First-principles data

According to DD-PBE0 on HSE06 geometries, a Zr dopant on a Si site neighboring a Zr dopant on a Si site in alpha-quartz SiO2 in P3221 (charge +1, spin 1/2, about C1 symmetry, nucleus: O with 1 Si at 1.62 Å and 1 Zr at 1.93 Å, 2.47 Å from the atom with the most spin) has an isotropic hyperfine interaction with the oxygen-17 nucleus of -19.3 MHz, an anisotropic part b of the ¹⁷O hyperfine interaction (A∥ = a_iso + 2b) of -8.45 MHz, a ¹⁷O quadrupole coupling constant of -2.84 MHz and a Voronoi atomic spin population ρ of 0.044 electrons.
According to r2SCAN with semicore states, a Zn atom (bonded to 4 O at 1.90 to 2.01 Å) in amorphous indium gallium zinc oxide with an atomic ratio of In:Ga:Zn = 5:1:3 (no defects, quench #6) (remark: such values missed their lab check; a learned potential made the glass) has a QCC C_Q for Zn-67 of -20.1 MHz.
At the DFT (PBEsol) level, the band of the O-H stretch of hydrogen-bonded OH bonded to Ga and In (the higher in wavenumber of 2 such; one mode per cell) at the reacting site after the step O-H* + O-WF5* → (O)2WF4* + HF (earlier: WF6 binds at O-H and loses F as HF) on amorphous InGaZnO4 surface model (OH coverage = 6.9 nm⁻²) (1.2 nm² supercell) (remark: not checked against measurements; one small patch, and a learned potential made the glass; the product may have lower forms) shows an infrared intensity I⊥ (per cell, field perpendicular to the surface plane) of 84 km/mol.
According to DD-r2SCAN, a C dopant on a N site in hexagonal BN (total spin moment of 0 μB in the +1 charge state and 1 μB in the 0 charge state) has a mass-weighted atomic displacement between the relaxed +1 and 0 charge states of 0.58 amu^½ Å and a largest atom displacement on changing charge state, +1/0 of 0.04 Å.
At the RPBE//r2SCAN+rVV10 level, the reaction Cl(g) → Cl(surface) on pristine CoSi2(111) slab with Si-Co-Si trilayer termination after Cl adsorption at 12.8 per nm² (surface unit cell of 1.10 nm²) (remark: not checked against measurements; a rebuilt layer, which a real surface needn't reach) shows a mean energy change of the reaction on going from zero to this coverage of -2.68 eV.
At the HSE06 hybrid DFT level, a Ti dopant on an Al site neighboring an Y dopant on an Al site in wurtzite AlN (minimum-energy configuration at every charge state) (remark: not checked against measurements) shows a lowest principal value of the elastic dipole tensor for q = -1, EF = E_VBM (positive = expansive) of 7.3 eV, a median eigenvalue of Pij for q = -1 and EF = Ev (positive = lattice expansion) of 34.8 eV and a highest elastic dipole principal value for the defect with charge -1, Fermi level at the top of the valence band (expansion positive) of 35.3 eV.
According to PW6B95-D3(BJ)//ωB97X-D3(BJ), the gas-phase protolysis ScCp3 + CH3OH → Sc(CH3O)Cp2 + CpH (remark: the same calculation in ωB97M-V missed its lab check on activation energies) has a ΔH‡(298 K) relative to separated reactants on the singlet surface of -17.1 kJ/mol.
At the ωB97M-V/C-PCM//B3LYP-D4 level, Ta–O bond cleavage in TaO(OH)2-OTaO(OH)2 (Ta2O5 cluster model) by two HF molecules in aqueous solution (3 extra explicit H2O, [preassociated etchant] = 1 M, via initial coordination of the entering group to the metal) (remark: this method missed its lab check; rough, as its top isn't a saddle; the metal has fewer neighbors than in many solids, so may react far more easily than its film; the metal may hold too few waters; ωB97M-V's barriers on metals are below measured ones; forms with a further bridge, which can be much lower, were left out) shows a log10 of the Eyring rate constant per bond (s⁻¹) at 25 °C and 1 M preassociated etchant of -3.4.
According to r2SCAN meta-GGA, an H atom (neighbours Ga at 1.70 Å (which has 4 O), Zn at 1.77 Å (3 O); nearest O at 2.57 and 2.57 Å) at interstitial H (charge -1; as H on metal; nearest metals Ga at 1.7 Å, Zn at 1.8 Å, Ga at 2.7 Å, Ga at 3.1 Å and In at 3.2 Å) in amorphous In-Ga-Zn oxide (In:Ga:Zn = 2:3:1) (remark: such values missed their lab check, which had only other elements; a learned potential made the glass; usually not the lowest form at this charge) has an electric quadrupole coupling constant C_Q of the ²H nucleus of 0.065 MHz and a quadrupolar asymmetry parameter ηQ of 0.14.
According to DFT (PBEsol), a single Sb adatom on Pd(100) (remark: the same calculation in r2SCAN+rVV10 missed its lab check on barriers) has a lowest-barrier direction's hop activation energy of 1.237 eV and an E_exch, barrier for swapping with a top-layer atom of 1.022 eV.
At the LC-ωPBE-D3(BJ)/SMD//B3LYP-D4 level, Si-H bond oxidation of an edge SiH-H on an H-terminated ten-silicon cage cluster representing Si(100), by aqueous H2O2 with HF (one-step oxidation by 1 molar preassociated etchant with 3 added explicit waters) (remark: this method missed its lab check) shows a ΔG of the reactant complex vs. separated reactants (25 °C) of 24.0 kJ/mol, an activation free energy ΔG‡ with respect to the isolated reactants for Si–H/O–O cleavage and Si–O/H–O formation with 4 H transferred at 25 °C of 157.1 kJ/mol and a relative Gibbs energy of the post-reaction complex (25 °C, separated reactants as zero) of -396.4 kJ/mol.
At the r2SCAN+rVV10 level, zinc blende Zn0.67Mg0.33O doped with Sc on 8.33% of cation sites, charge-compensated by cation vacancies on 4.17% of cation sites (zero pressure, one Zn26Mg16Sc4O48 SQS) shows an effective CN of Zn of 4.0, a d_mean(Zn), bond length of 1.969 Å, an effective CN of Mg of 4.0, a d_mean(Mg), bond length of 1.962 Å, an effective CN of Sc of 3.9 and a d_mean(Sc), bond length of 1.978 Å.
According to HSE06 on r2SCAN geometries, an In atom (bonded to 5 O; 3.90 Å from the defect) at an O vacancy (charge 0; the missing O was bonded to 2 In and 1 Ga; nearest metals Ga at 1.4 Å, In at 2.1 Å, In at 2.5 Å, Ga at 2.9 Å and Ga at 3.3 Å) in amorphous In-Ga-O with In:Ga = 1:2 (remark: such values missed their lab check, which had only other elements; a learned potential made the glass; the sign means little, as η is near 1) has a ¹¹⁵In NMR quadrupolar coupling parameter C_Q of -188 MHz.
According to r2SCAN meta-GGA, a Ru dopant on a Ga site in CuAu-type InGaAs2 (alternating In and Ga (001) planes (real alloy largely random), charge state +1) (remark: such values missed their lab check; one k-point can split like atoms by about 0.3 eV) has an initial-state contribution to the As 3d XPS binding-energy shift from the pristine crystal, averaged over 4 atoms 2.4 Å from the defect centre of 0.43 eV.
According to PBEsol on HSE06 geometries, an Os dopant on a Ti site in antiferrodistortive SrTiO3 (charge +1, spin 3/2, about C1 symmetry, nucleus: Os with 6 O at 1.93 to 1.96 Å, part of the defect and with the most spin) (remark: transition-metal guests' couplings missed their lab check; much of the isotropic part may be the PAW potential's error; the PAW potential made test molecules' isotropic parts too large; some of the distortion may be the host's own; the orbital term is left out, and may be large; the isotropic part lacks core polarization) has a ¹⁸⁹Os isotropic hyperfine coupling constant of -191 MHz.
At the rev-vdW-DF2 level, CH3CH2O adsorbed on the (110) face of molybdenum with an existing adlayer of 2.3 EtCp/nm² (1.75 nm² surface supercell) shows a q_Bader(ads) of -0.64 e, a change in work function due to adsorption of -0.06 eV and a highest-frequency harmonic mode of the adsorbate of 3048 cm⁻¹.